Simulation summary

r2SCAN meta-GGA gives AlAs in F-43m (under uniaxial tension along [100], all other stress components relaxed) an ε_trans (⊥ load, ⊥ [010]) at ε_axial = +1% of -0.3 %, an ε_trans (⊥ load, ⊥ [010]) at ε_axial = +2.5% of -0.8 %, an ε_trans (⊥ load, ⊥ [010]) at ε_axial = +5% of -1.5 %, an ε_trans (⊥ load, ⊥ [010]) at ε_axial = +7.5% of -2.1 %, an ε_trans (⊥ load, ⊥ [010]) at ε_axial = +10% of -2.7 % and an ε_trans (⊥ load, ⊥ [010]) at ε_axial = +12.5% of -3.2 %. r2SCAN meta-GGA predicts that SiC in P6_3mc (4H polytype, [10-11] uniaxial tension, all other stress components zero) has a [-12-10] lateral strain at a longitudinal tensile strain of 1% of -0.1 %, a [-12-10] lateral strain at a longitudinal tensile strain of 2.5% of -0.2 %, a [-12-10] lateral strain at a longitudinal tensile strain of 5% of -0.3 %, a [-12-10] lateral strain at a longitudinal tensile strain of 7.5% of -0.4 %, a [-12-10] lateral strain at a longitudinal tensile strain of 10% of -0.4 % and a [-12-10] lateral strain at a longitudinal tensile strain of 12.5% of -0.5 %. r2SCAN meta-GGA gives RuSi in Pm-3m (in tension along [100], other stresses relaxed) (remark: past the first instability in r2SCAN) an ε_trans (⊥ load, ⊥ [010]) at ε_axial = +8.8% of -2.0 %, an ε_trans (⊥ load, ⊥ [010]) at ε_axial = +10% of -2.3 %, an ε_trans (⊥ load, ⊥ [010]) at ε_axial = +10.9% of -2.7 %, an ε_trans (⊥ load, ⊥ [010]) at ε_axial = +12.5% of -3.2 % and an ε_trans (⊥ load, ⊥ [010]) at ε_axial = +15% of -4.2 %. r2SCAN meta-GGA predicts that CaF2 in Fm-3m (cubic fluorite phase, [110] tensile loading, zero lateral and shear stresses) (remark: past the first instability in r2SCAN) has an ε_trans (⊥ load, ⊥ [001]) at ε_axial = +12.5% of -4.7 %, an ε_trans (⊥ load, ⊥ [001]) at ε_axial = +15% of -5.5 %, an ε_trans (⊥ load, ⊥ [001]) at ε_axial = +17.5% of -6.0 %, an ε_trans (⊥ load, ⊥ [001]) at ε_axial = +20% of -6.5 %, an ε_trans (⊥ load, ⊥ [001]) at ε_axial = +22.5% of -7.0 % and an ε_trans (⊥ load, ⊥ [001]) at ε_axial = +25% of -7.5 %. r2SCAN meta-GGA predicts that WSi2 in I4/mmm (C11b structure, in compression along [001], other stresses relaxed) has a strain perpendicular to both the compression axis and [100] at 0.8% axial shortening of 0.1 %, a strain perpendicular to both the compression axis and [100] at 2% axial shortening of 0.3 %, a strain perpendicular to both the compression axis and [100] at 4% axial shortening of 0.7 %, a strain perpendicular to both the compression axis and [100] at 6% axial shortening of 1.1 %, a strain perpendicular to both the compression axis and [100] at 8% axial shortening of 1.5 % and a strain perpendicular to both the compression axis and [100] at 10% axial shortening of 2.0 %. r2SCAN meta-GGA gives ordered Al-for-Ga substitution (1 per 2 Ga sites) in GaN in P6_3mc (wurtzite phase, neutral GaAlN2 cell with P3m1 symmetry, Al ordered in complete (0001) layers, under uniaxial tensile stress along [0001]) a [2-1-10] lateral strain at a longitudinal tensile strain of 15% of -1.2 %, a [2-1-10] lateral strain at a longitudinal tensile strain of 16.2% of -1.1 % and a [2-1-10] lateral strain at a longitudinal tensile strain of 17.5% of -1.0 %. r2SCAN meta-GGA gives Si3N4 in P63/m (β-Si3N4-type structure, in compression along [2-1-10], other stresses relaxed) (remark: the structure may change to another form before the highest stress) a strain perpendicular to both the compression axis and [0001] at 18.5% axial shortening of 6.8 %, a strain perpendicular to both the compression axis and [0001] at 19% axial shortening of 6.8 %, a strain perpendicular to both the compression axis and [0001] at 20% axial shortening of 6.7 %, a strain perpendicular to both the compression axis and [0001] at 22% axial shortening of 6.7 %, a strain perpendicular to both the compression axis and [0001] at 24% axial shortening of 6.6 % and a strain perpendicular to both the compression axis and [0001] at 25% axial shortening of 6.5 %. r2SCAN meta-GGA gives SiO2 in P3_121 (α-quartz structure, uniaxial tension along [10-10], all other stress components relaxed) a [-12-10] lateral strain at a longitudinal tensile strain of 42.5% of -2.8 % and a [-12-10] lateral strain at a longitudinal tensile strain of 43.8% of -2.6 %. r2SCAN meta-GGA gives ordered Ge-for-Si substitution (1 per 32 Si sites) in Si in Fd-3m (neutral Si31Ge supercell, space group I-43m, uniaxial tension along [111], all other stress components relaxed) an ε_trans (⊥ load, ⊥ [1-10]) at ε_axial = +1% of -0.2 %, an ε_trans (⊥ load, ⊥ [1-10]) at ε_axial = +2.5% of -0.4 %, an ε_trans (⊥ load, ⊥ [1-10]) at ε_axial = +5% of -0.7 %, an ε_trans (⊥ load, ⊥ [1-10]) at ε_axial = +7.5% of -1.0 %, an ε_trans (⊥ load, ⊥ [1-10]) at ε_axial = +10% of -1.2 % and an ε_trans (⊥ load, ⊥ [1-10]) at ε_axial = +12.5% of -1.4 %. r2SCAN meta-GGA predicts that HfO2 in P2_1/c (baddeleyite cell with a < b < c and β = 100°, tensile strain along [100] under uniaxial-stress conditions) has an ε_trans (⊥ load, ⊥ [010]) at ε_axial = +11.2% of -2.4 % and an ε_trans (⊥ load, ⊥ [010]) at ε_axial = +11.6% of -2.4 %. r2SCAN meta-GGA predicts that GaAs in F-43m (uniaxial tension along [111] superimposed on a constant hydrostatic tensile stress of 2 GPa, other stress components relaxed, stress and strain relative to the hydrostatic state) has an ε_trans (⊥ load, ⊥ [1-10]) at ε_axial = +1% of -0.1 %, an ε_trans (⊥ load, ⊥ [1-10]) at ε_axial = +2.5% of -0.3 %, an ε_trans (⊥ load, ⊥ [1-10]) at ε_axial = +5% of -0.6 %, an ε_trans (⊥ load, ⊥ [1-10]) at ε_axial = +7.5% of -0.8 %, an ε_trans (⊥ load, ⊥ [1-10]) at ε_axial = +10% of -0.9 % and an ε_trans (⊥ load, ⊥ [1-10]) at ε_axial = +12.5% of -1.0 %. r2SCAN meta-GGA predicts that LiTaO3 in R3c (LiNbO3-type, uniaxial compression along [0001], other stress components relaxed) (remark: past the first instability in r2SCAN) has a lateral strain ε_lat parallel to [2-1-10] at 26% axial shortening of 6.1 %, a lateral strain ε_lat parallel to [2-1-10] at 28% axial shortening of 5.8 %, a lateral strain ε_lat parallel to [2-1-10] at 28.5% axial shortening of 5.7 %, a lateral strain ε_lat parallel to [2-1-10] at 29% axial shortening of 5.7 %, a lateral strain ε_lat parallel to [2-1-10] at 29.5% axial shortening of 5.6 % and a lateral strain ε_lat parallel to [2-1-10] at 30% axial shortening of 5.6 %. r2SCAN meta-GGA predicts that Ir in Fm-3m (constant hydrostatic P = 8 GPa, tension ∥ [100], other σij relaxed, σ and ε referenced to the state under P alone) has an ε_trans (⊥ load, ⊥ [010]) at ε_axial = +1% of -0.3 %, an ε_trans (⊥ load, ⊥ [010]) at ε_axial = +2.5% of -0.7 %, an ε_trans (⊥ load, ⊥ [010]) at ε_axial = +5% of -1.3 %, an ε_trans (⊥ load, ⊥ [010]) at ε_axial = +7.5% of -1.8 % and an ε_trans (⊥ load, ⊥ [010]) at ε_axial = +10% of -2.4 %. r2SCAN meta-GGA predicts that MoSi2 in I4/mmm (C11b structure, under a constant hydrostatic pressure of 4 GPa, in tension along [100], other stresses relaxed, stress and strain counted from the hydrostatic state) has an ε_trans (⊥ load, ⊥ [010]) at ε_axial = +1% of -0.1 %, an ε_trans (⊥ load, ⊥ [010]) at ε_axial = +2.5% of -0.3 %, an ε_trans (⊥ load, ⊥ [010]) at ε_axial = +5% of -0.6 %, an ε_trans (⊥ load, ⊥ [010]) at ε_axial = +7.5% of -0.9 %, an ε_trans (⊥ load, ⊥ [010]) at ε_axial = +10% of -1.2 % and an ε_trans (⊥ load, ⊥ [010]) at ε_axial = +12.5% of -1.4 %. r2SCAN meta-GGA gives Ti in P6_3/mmc (under uniaxial tension along [0001], all other stress components relaxed) (remark: in r2SCAN the structure is unstable, or nearly so, even before it's strained) a [2-1-10] lateral strain at a longitudinal tensile strain of 30% of -7.1 %, a [2-1-10] lateral strain at a longitudinal tensile strain of 32.5% of -7.4 %, a [2-1-10] lateral strain at a longitudinal tensile strain of 35% of -7.5 %, a [2-1-10] lateral strain at a longitudinal tensile strain of 37.5% of -7.7 %, a [2-1-10] lateral strain at a longitudinal tensile strain of 40% of -7.8 % and a [2-1-10] lateral strain at a longitudinal tensile strain of 42.5% of -7.9 %. r2SCAN meta-GGA predicts that TiSi2 in Fddd (C54 structure, axes b < a < c, in compression along [010], other stresses relaxed) (remark: past the first instability in r2SCAN) has a lateral strain ε_lat parallel to [100] at 14% axial shortening of 3.6 %, a lateral strain ε_lat parallel to [100] at 14.6% axial shortening of 4.2 %, a lateral strain ε_lat parallel to [100] at 15.3% axial shortening of 4.8 %, a lateral strain ε_lat parallel to [100] at 15.6% axial shortening of 5.2 % and a lateral strain ε_lat parallel to [100] at 16% axial shortening of 5.7 %. r2SCAN meta-GGA gives ordered B-for-Al substitution (1 per 8 Al sites) in AlN in P6_3mc (wurtzite, charge-neutral Al7BN8 supercell, space group P3m1, uniaxial tension along [0001], other stress components relaxed) an ε_trans (⊥ load, ⊥ [2-1-10]) at ε_axial = +1% of -0.2 %, an ε_trans (⊥ load, ⊥ [2-1-10]) at ε_axial = +2.5% of -0.4 %, an ε_trans (⊥ load, ⊥ [2-1-10]) at ε_axial = +5% of -0.8 %, an ε_trans (⊥ load, ⊥ [2-1-10]) at ε_axial = +6.2% of -1.0 %, an ε_trans (⊥ load, ⊥ [2-1-10]) at ε_axial = +7.5% of -1.1 % and an ε_trans (⊥ load, ⊥ [2-1-10]) at ε_axial = +8.1% of -1.2 %. r2SCAN meta-GGA predicts that Ta in Im-3m (under uniaxial tension along [110], all other stress components relaxed) (remark: past the first instability in r2SCAN) has an ε_trans (⊥ load, ⊥ [001]) at ε_axial = +40% of -4.6 %. r2SCAN meta-GGA gives InSb in F-43m (under uniaxial tension along [110], all other stress components relaxed) an ε_trans (⊥ load, ⊥ [001]) at ε_axial = +15% of 0.2 %, an ε_trans (⊥ load, ⊥ [001]) at ε_axial = +17.5% of 0.4 %, an ε_trans (⊥ load, ⊥ [001]) at ε_axial = +20% of 0.6 %, an ε_trans (⊥ load, ⊥ [001]) at ε_axial = +22.5% of 0.7 %, an ε_trans (⊥ load, ⊥ [001]) at ε_axial = +23.8% of 0.8 % and an ε_trans (⊥ load, ⊥ [001]) at ε_axial = +25% of 0.7 %. r2SCAN meta-GGA gives C in Fd-3m (under uniaxial tension along [110], all other stress components relaxed) an ε_trans (⊥ load, ⊥ [001]) at ε_axial = +1% of 0.0 %, an ε_trans (⊥ load, ⊥ [001]) at ε_axial = +2.5% of 0.0 %, an ε_trans (⊥ load, ⊥ [001]) at ε_axial = +5% of -0.1 %, an ε_trans (⊥ load, ⊥ [001]) at ε_axial = +7.5% of -0.1 %, an ε_trans (⊥ load, ⊥ [001]) at ε_axial = +10% of -0.2 % and an ε_trans (⊥ load, ⊥ [001]) at ε_axial = +12.5% of -0.3 %. r2SCAN meta-GGA gives Cu in Fm-3m (constant hydrostatic P = 4 GPa, tension ∥ [100], other σij relaxed, σ and ε referenced to the state under P alone) an ε_trans (⊥ load, ⊥ [010]) at ε_axial = +1% of -0.4 %, an ε_trans (⊥ load, ⊥ [010]) at ε_axial = +2.5% of -1.0 %, an ε_trans (⊥ load, ⊥ [010]) at ε_axial = +5% of -1.9 % and an ε_trans (⊥ load, ⊥ [010]) at ε_axial = +7.5% of -2.6 %. r2SCAN meta-GGA gives Ru in P6_3/mmc (under uniaxial tension along [2-1-10], all other stress components relaxed) an ε_trans (⊥ load, ⊥ [0001]) at ε_axial = +1% of -0.3 %, an ε_trans (⊥ load, ⊥ [0001]) at ε_axial = +2.5% of -0.7 %, an ε_trans (⊥ load, ⊥ [0001]) at ε_axial = +5% of -1.3 %, an ε_trans (⊥ load, ⊥ [0001]) at ε_axial = +7.5% of -2.0 %, an ε_trans (⊥ load, ⊥ [0001]) at ε_axial = +10% of -2.6 % and an ε_trans (⊥ load, ⊥ [0001]) at ε_axial = +12.5% of -3.4 %. r2SCAN meta-GGA gives LiNbO3 in R3c (structure type LiNbO3, tensile axis ∥ [0001], other σij = 0) (remark: past the first instability in r2SCAN) a [2-1-10] lateral strain at a longitudinal tensile strain of 12.5% of -2.3 %, a [2-1-10] lateral strain at a longitudinal tensile strain of 15% of -2.5 %, a [2-1-10] lateral strain at a longitudinal tensile strain of 17.5% of -2.7 %, a [2-1-10] lateral strain at a longitudinal tensile strain of 20% of -2.7 %, a [2-1-10] lateral strain at a longitudinal tensile strain of 22.5% of -2.6 % and a [2-1-10] lateral strain at a longitudinal tensile strain of 25% of -2.4 %. r2SCAN meta-GGA gives Ge in Fd-3m (in compression along [100], other stresses relaxed) a strain perpendicular to both the compression axis and [010] at 12% axial shortening of 4.2 %, a strain perpendicular to both the compression axis and [010] at 14% axial shortening of 5.1 %, a strain perpendicular to both the compression axis and [010] at 16% axial shortening of 6.1 %, a strain perpendicular to both the compression axis and [010] at 18% axial shortening of 7.0 %, a strain perpendicular to both the compression axis and [010] at 20% axial shortening of 8.1 % and a strain perpendicular to both the compression axis and [010] at 22% axial shortening of 9.1 %.